formula  case  theory  remark  CBM depth below vacuum [eV]
Sb₂Se₂Te  freestanding sheet, both in-plane lattice constants changed by -1.6%  LDA  doubtful  4.7
bismuth chloride (BiCl₃)  freestanding sheet  rSCAN  -  4.2
Mo₂S₃Se  freestanding sheet, uniaxial Δa/a0 = -2.4%, with a the shortest lattice vector  PBEsol  doubtful  3.8
gold(I) bromide (AuBr)  freestanding sheet  PBE  -  3.4
Br₂GeLa₂  freestanding sheet  HSE06@PBE  -  4.0
SnSSe  sheet  HSE06  doubtful  4.8
molybdenum diselenide (MoSe₂)  freestanding sheet, both in-plane lattice constants changed by -0.5%  revPBE  -  3.9
molybdenum disulfide (MoS₂)  freestanding sheet, uniaxial Δa/a0 = +1%, with a the shortest lattice vector  RPBE  -  4.4